Simulation summary

[DFT-r2SCAN] Hf-site Ta near the a-HfO2/a-SiO2 interface, at a depth of 0.1 Å in amorphous HfO2 from interface 2, 7-fold coordinated by O (remark: one site in one model; a metastable level in HSE06; the glass itself may hold the carrier; includes a wider rearrangement of the stack; not converged with the cell's size; the same calculation in HSE06 missed its lab check): transition level above valence band of amorphous HfO2 (-1/-2) = 3.98 eV, transition level above valence band of amorphous HfO2 (-2/-3) = 3.84 eV
[TASK] extra O atom at an interstitial site near the amorphous HfO2/amorphous Al2O3 interface, host a-Al2O3, depth from interface 1: 1.5 Å, bonded neighbors: 2 O at q = +2, 2 Al and 1 Hf at q = -2 (remark: one site in one model; a metastable level in HSE06; the glass itself may hold the carrier; not converged with the cell's size; the same calculation in HSE06 missed its lab check): transition level above valence band of amorphous HfO2 (-1/-2) = 0.65 eV